Simulation summary

hydroxylated hexagonal La2O3(0001), with 10.0 OH per nm², surface O atom (bonded to 3 La, and to Si of the adsorbate; 0.1 Å below the adsorbate-free surface's top heavy atom) beside the adsorbed product of the step O-H* + SiMe3(NMe2) → O-SiMe3* + HNMe2, coverage 0.83 per nm²
functional: r2SCAN+rVV10
remark: one of several forms of this termination; the surface is metastable, as it has a lower form; the product may have lower forms
shortest bond length O-La: 2.49 Å
longest bond length O-La: 2.97 Å
bond length O-Si (to the adsorbate): 1.62 Å